Computed values

Task: estimate the r2SCAN result for O vacancy migration in germanium(IV) oxide (GeO₂) (rutile, charge state +2) (remark: not checked against measurements).
Answer: migration barrier for a nearest-neighbor hop of 2.42 Å 0.71 eV

Q: What does r2SCAN give for diffusion of interstitial Fe in boron nitride (BN) in F4̄3m, #216 (zinc-blende, charge state 0, unpaired electrons: 2)?
A: The Em (3D) is 1.19 eV.

Q: What does r2SCAN give for V_Si-mediated N_Si diffusion in elemental silicon (Si) (charge state -1, unpaired electrons: 2) (remark: this method missed its lab check)?
A: The Em (3D) is 2.84 eV.

Task: estimate the HSE06 result for diffusion of interstitial Sb in yttrium oxide fluoride (YOF) in R3̄m, #166 (rhombohedral, charge state -1) (remark: In r2SCAN the search met a form with two or more host atoms on other elements' sites, 1.8 eV under the path's top).
Answer: migration barrier within the (0 0 1) plane 1.75 eV

Q: What does RPA+ on r²SCAN's orbitals give for He migration by the interstitial mechanism in HfO2 (monoclinic, charge 0) (remark: this method missed its lab check)?
A: The migration energy within the (1 0 0) plane is 1.81 eV.

Task: estimate the HSE06 result for V_O-mediated F_O diffusion in gallium sesquioxide (Ga₂O₃) (β-phase, charge state +1) (remark: this method missed its lab check).
Answer: Em along [0 1 0] 3.52 eV

Q: What does r²SCAN+rVV10 on a learned potential's paths give for In migration by the vacancy mechanism in zinc-blende InP in F-43m (charge: 3, path: the easiest)?
A: The migration barrier is 1.64 eV.

Q: What does HSE06 give for V_Al-mediated Hf_Al diffusion in aluminum(III) oxide (Al₂O₃) (corundum, charge state -2) (remark: this method missed its lab check)?
A: The migration energy within the (0 0 1) plane is 2.50 eV.

Task: estimate the r2SCAN result for diffusion of interstitial Ge in boron monoarsenide (BAs) in F4̄3m, #216 (zinc-blende, charge state +2) (remark: In r2SCAN a form with the displaced host atom further from the guest, or the host further rearranged, lies up to 0.7 eV below the lowest compact form).
Answer: Em (3D) 1.94 eV

Task: estimate the HSE06 on a learned potential's paths result for F vacancy migration in MgRhF₆ in R3̄, #148 (ion charge: -1, path: the easiest).
Answer: migration barrier 0.66 eV

Q: What does HSE06 give for V_Si-mediated P_Si diffusion in carborundum (SiC) (4H, charge state -2, unpaired electrons: 1) (remark: this method missed its lab check)?
A: The migration energy within the (0 0 1) plane is 3.58 eV.

Q: What does RPA+ on HSE06's orbitals give for Be migration by the interstitial mechanism in SiO2 (α-quartz, charge +2) (remark: this method missed its lab check)?
A: The Em along [0 0 1] is 0.50 eV.